Simulation summary

zincblende GeSi, Cr-for-Si substitution (CrSi), ordered structure, neutral charge state, 2 unpaired electrons, defect concentration 1×10²⁰ cm⁻³ / r²SCAN + T-matrix and Boltzmann transport (remark: this method missed its lab check; leaves out scattering by the defect's spin or reorientation; the real, disordered material conducts heat much less well) / ⟨τ_ph-def⁻¹⟩ at 0.5 THz: 0.025 ns⁻¹ / ⟨τ_ph-def⁻¹⟩ at 1 THz: 0.44 ns⁻¹ / ⟨τ_ph-def⁻¹⟩ at 1.5 THz: 3.0 ns⁻¹ / ⟨τ_ph-def⁻¹⟩ at 2 THz: 27 ns⁻¹ / ⟨τ_ph-def⁻¹⟩ at 3 THz: 99 ns⁻¹ / ⟨τ_ph-def⁻¹⟩ at 4 THz: 71 ns⁻¹
copper [Fm-3m], brittle cleavage along a (111) sheet of Mn solutes occupying Cu lattice sites, manganese sheet concentration 4.52/nm², equivalent to 1 in every 4 primitive planar cells, neutral supercell, to be split at an interlayer distance of 2.06 Å, Mn in the still intact crystal / r2SCAN / Bader charge on Mn: 0.69 e / shortest manganese-copper distance: 2.527 angstrom / local magnetic moment on Mn: 3.82 μB / expansion perpendicular to the sheet: 0.10 angstrom
bare Ru(0001), reaction HfCpCl3 → Hf(C5H5)Cl2* + Cl* (HfCpCl3 = trichloro(cyclopentadienyl)hafnium) at a full inhibitor layer of (dimethylamino)trimethylsilane (bound by SiMe3(NMe2) → SiC5H14N* + ½ H2; 1.9 per nm²), less one molecule per cell,, 1.57 nm² cell / optB88-vdW//r²SCAN+rVV10 (remark: not checked against measurements) / reaction energy to the adsorbed products, relative to the separated reactants: -2.50 eV
defective CaTiO3 in the perovskite structure with 1 Ca vacancy and 2 Ti-site Ta per 8 f.u., lowest-energy configuration found, zero stress, space group P1 / r²SCAN+rVV10 (remark: not checked against measurements) / mean calcium–ligand distance: 2.465 angstrom / shortest Ca–ligand distance: 2.322 angstrom / effective co-ordination number of calcium: 7.7 / maximum displacement of calcium atoms from their ideal sites: 0.36 angstrom / mean tantalum–ligand distance: 1.976 angstrom / shortest Ta–ligand distance: 1.909 angstrom
HZO [P-1], Br-for-O substitution (BrO), ordered alloy, Wyckoff position 2i with 1 Hf, 2 Zr and 1 O neighbors at an average distance of 2.20 Å / HSE06 (remark: this method missed its lab check on levels) / zero-phonon transition energy for hole capture by the q = 0 defect: 4.90 eV / Franck–Condon relaxation energy on hole trapping by the 0 charge state: 0.80 eV / average phonon energy ⟨ħω⟩ for hole trapping at a defect of charge 0: 66 meV / Huang–Rhys factor (lower bound) for hole capture in the 0 charge state: 12.1 / classical barrier ΔE_b for non-radiative hole capture in the 0 charge state: 5.24 eV / PL peak position for radiative hole capture by the 0 charge state: 4.10 eV
Ge(100)-(2×1)-H with singly H-terminated dimer atoms, reaction Ge-H* + Hf(NMe2)4 → Ge-Hf(NMe2)3* + HNMe2 (ligand exchange on a hydrogen-ended surface), 1.28 nm² surface cell / ωB97M-V//r²SCAN+rVV10 (remark: not checked against measurements) / activation barrier from the adsorbed state: 0.53 eV / transition state energy with respect to the isolated reactants: -0.27 eV / backward barrier from the adsorbed products: 0.71 eV / overall energy barrier including desorption (largest rise from any state to a later one): 0.53 eV
the aqueous conversion of [Sr(NO3)(H2O)8]⁺ (capped square antiprismatic, singlet, ligand bound by 1 O) to [Sr(NO3)(H2O)6]⁺ (dodecahedral, singlet, ligand bound by 2 O), balanced by liquid water; ligand, in any protonation state: nitrate / PBE0-D3(BJ)/SMD//B3LYP-D4 with no outer waters (remark: not checked against measurements) / change in standard Gibbs free energy at 25 °C: -16.6 kJ/mol
a-SiO2 (4.1 OH/nm²), reaction O-H* + Ru(chd)(CO)3 → O-Ru(CO)3(chd·H)* (Ru(chd)(CO)3 = tricarbonyl(1,3-cyclohexadiene)ruthenium) at a full inhibitor layer of acetic acid (bound by AcOH + OH* → C2H3O2* + H2O; 3.4 per nm²), 1.45 nm² supercell, gas pressure 10 Pa / transition-state theory on r²SCAN+rVV10 (remark: not checked against measurements; one patch of a glass that a learned potential made; the product can fall back, so it assumes a further step that takes 1 s; the slab has a lower form; with estimated vibrations) / log10(net TOF / s⁻¹) at 150 °C, without competing reactions: -31.7 / log10(net TOF / s⁻¹) at 250 °C, without competing reactions: -28.5 / log10(net TOF / s⁻¹) at 350 °C, without competing reactions: -26.4